1. monoclinic intermetallic Ag3Au3In (Cm, monoclinic), (001) slab: DFT-r2SCAN surface energy σ 0.93 J/m²
2. orthorhombic nickel tantalate (NiTa2O6) (Pbcn, orthorhombic): r2SCAN+U, with HSE06's ε∞ static dielectric constant ε_0 18.4 [experimental value: NiTa2O6 (P42/mnm): static permittivity 25 (ceramic, microwave frequency)]
3. hexagonal gallium aluminum carbide GaAl2C (P63/mmc, hexagonal): DFT-r2SCAN transport spin polarization (negative if minority spins dominate) 0.00 %, ħω_p (minimum over directions) 3.29 eV, ω_p (maximum over directions) 6.50 eV, ρλ figure of merit 17.4 10⁻¹⁶ Ω m², ρλ figure of merit along the optimum axis 13.9 10⁻¹⁶ Ω m², resistivity–mean free path product along the least favorable axis 34.9 10⁻¹⁶ Ω m²
4. orthorhombic calcium cobalt oxide Ca3Co2O7 (Cmc21, orthorhombic): DFT-r2SCAN formation energy per atom -2.18 eV/atom
5. BaPt2B2 (I4/mmm): DFT-PBEsol D_calc 10.61 g/cc, E_hull (compound itself excluded from the hull) 239 meV atom⁻¹, N(E_F) 0.27 per eV per atom
6. ScW2B4 (Immm): DFT-r2SCAN bulk elastic modulus 293 GPa
7. Sc2Mg7N (P-3m1), spin-orbit: if heavy: DFT-r2SCAN electrical resistivity due to phonon scattering at 300 K in the direction of highest conductivity (r²SCAN plus any spin-orbit coupling correction) 10.51 micro-ohm cm, ratio of worst-direction to best-direction resistivity in r2SCAN, after any SOC correction 3.96, phonon-limited resistivity at 77 K from the Ziman formula (r2SCAN, including any spin-orbit correction) 1.44 micro-ohm cm, d ln ρ_e-ph/dT at T = 300 K (r2SCAN, SOC-corrected where applicable) 0.400 % per K, τ_Drude (300 K, r2SCAN, SOC-corrected where applicable) 17.0 fs, Drude plasma energy at the r2SCAN level, with any correction for the spin-orbit interaction 4.53 eV
8. hexagonal zinc tungsten oxide Zn2W3O8 (P63mc, hexagonal), temperature: 300, grain: 50: r2SCAN+U phonon thermal conductivity κ_ph in the direction where it is highest, from the Boltzmann equation with r2SCAN+U at 300 K 14.19 W m⁻¹ K⁻¹, average lattice thermal conductivity of the isotopically pure crystal at 300 K (BTE, r2SCAN+U) 11.90 W m⁻¹ K⁻¹, 4-phonon to total scattering rate ratio τ_4ph⁻¹/τ_tot⁻¹ for heat-carrying modes (phonon BTE, r2SCAN+U, 300 K) 4.3 %, phonon mean free path at 50% cumulative lattice thermal conductivity at 300 K (BTE, r2SCAN+U) 85.6 nm, κ_ph,a (300 K, r2SCAN+U BTE) 14.19 W m⁻¹ K⁻¹, b-axis κ_L at 300 K from the phonon BTE with r2SCAN+U 14.19 W m⁻¹ K⁻¹
9. TiVO3 (R3c): DFT-r2SCAN atomic volume 10.2 Å³/atom
10. orthorhombic lutetium zirconium oxide Lu2ZrO5 (Cmcm, orthorhombic): r2SCAN0 calculated smallest valence-to-conduction band separation at the same k-point 6.94 eV, D_calc 7.29 g/cc, E_hull (compound itself excluded from the hull) 40 meV atom⁻¹
11. Ni3PdZn4 (I4/mmm): DFT-r2SCAN atomic volume 12.2 Å³/atom
12. monoclinic zinc platinum oxide ZnPt2O5 (C2/m, monoclinic): DFT-HSE06 atomic volume 13.0 Å³/atom
13. monoclinic Al2Zr5SiN (C2/m, monoclinic), spin-orbit: if heavy: phonons alone in r2SCAN, at 300 K phonon-limited electrical resistivity at 300 K 148.88 micro-ohm cm, electron mean free path at 300 K 2.0 nm
14. rhombohedral HgGeF6 (R-3, rhombohedral): DD-r2SCANH with spin-orbit coupling offset of the lowest direct gap above the band gap computed with DD-r²SCANH 0.00 eV
15. hexagonal rhenium ruthenium osmium boride Re3Ru2OsB9 (P-62m, hexagonal): DFT-r2SCAN formation energy per atom -0.38 eV/atom
16. c-zirconium(IV) nitride, carriers: electrons: PBEsol, with the gap widened to HSE06's ion-clamped dielectric constant (E_g increased to the HSE06 value) 10.8, static relative permittivity ε_r with the bandgap opened to match HSE06 38.0